{"formula": "bare monoclinic HfO2(001)", "case": "Cl atom (bonded to Si; Cl-Si 2.03 Å; one of 2 alike) of intact adsorbed Si2Cl6, coverage 0.95 per nm²", "xc": "r2SCAN+rVV10", "remark": "the surface is metastable, as it has a lower form; at best metastable, as a reacted form is lower", "height z (z = 0 at the top heavy atom of the adsorbate-free surface) [Å]": 4.3}
{"formula": "α-cristobalite SiO2(101) with 4.9 Q³ silanols/nm²", "case": "N atom (in C6H17N3Zr; bonded to 2 C and Zr; N-C 1.35 to 1.46 Å, N-Zr 2.10 Å) of the adsorbed product of the step O-Zr(NMe2)3* + H → O-Zr(NMe2)2(NMeCH2)* + H2 (earlier: Zr(NMe2)4 binds at O-H and loses NMe2 as HNMe2), θ = 0.61 nm⁻²", "xc": "r2SCAN+rVV10", "remark": "the product may have lower forms", "height z (z = 0 at the top heavy atom of the adsorbate-free surface) [Å]": 2.5}